DFT-r2SCAN predicts that Sc3V7C8(0001) (R-3m) has a surface energy per unit area of 2.15 J/m^2.
DFT-r2SCAN predicts that NaGdAg3Ir3(SO4)8(201) (C2) (remark: may be polar) has a surface energy per unit area of 0.56 J/m^2.